{"compound": "SnICl", "space_group": "Pnma", "method": "r²SCAN", "field gradient Vzz at I [10²¹ V/m²]": -29.83, "asymmetry η of the gradient at I": 0.07, "frequency of ¹²⁷I's highest NQR line [MHz]": 148.7}
{"compound": "Ag2IF·H2O", "space_group": "P21", "method": "r2SCAN+D4", "field gradient Vzz at I [10²¹ V/m²]": -25.19, "asymmetry η of the gradient at I": 0.62, "frequency of ¹²⁷I's highest NQR line [MHz]": 118.2}
{"compound": "H5IO3", "space_group": "No. 4", "method": "r2SCAN+D4", "field gradient Vzz at I [10²¹ V/m²]": 194.34, "frequency of ¹²⁷I's highest NQR line [MHz]": 969.9}
{"compound": "GaIBr2Cl2", "space_group": "P2/c", "method": "r²SCAN", "field gradient Vzz at I [10²¹ V/m²]": 199.67, "asymmetry η of the gradient at I": 0.03, "frequency of ¹²⁷I's highest NQR line [MHz]": 996.3}
{"compound": "Te3I4Br4", "space_group": "No. 12", "method": "r²SCAN", "field gradient Vzz at I [10²¹ V/m²]": 90.29, "asymmetry η of the gradient at I": 0.13, "frequency of ¹²⁷I's highest NQR line [MHz]": 449.1}
{"compound": "SbIO2F4", "space_group": "No. 5", "method": "r2SCAN+D4", "field gradient Vzz at I [10²¹ V/m²]": -192.05, "asymmetry η of the gradient at I": 0.23, "frequency of ¹²⁷I's highest NQR line [MHz]": 948.5}